{"compound": "amorphous HfO2 with 6.7 OH per nm²", "system": "reaction O-H* + Hf(OiPr)4 → O-Hf(OiPr)3* + iPrOH (Hf(OiPr)4 = tetraisopropoxohafnium) at a full inhibitor layer of bis(dimethylamino)dimethylsilane (bound by SiMe2(NMe2)2 + H* → SiC4H12N* + C2H7N; 1.7 per nm²), less one molecule per cell,, 1.19 nm² cell, gas at 10 Pa", "method": "transition-state theory on rev-vdW-DF2//r2SCAN+rVV10", "remark": "not checked against measurements; crowded by its periodic images; one patch of a glass that a learned potential made; with estimated vibrations", "log10(r_net / s⁻¹) per site at 150 °C, competing reactions neglected": 4.1, "log10(r_net / s⁻¹) per site at 250 °C, competing reactions neglected": 3.9, "log10(r_net / s⁻¹) per site at 350 °C, competing reactions neglected": 2.6}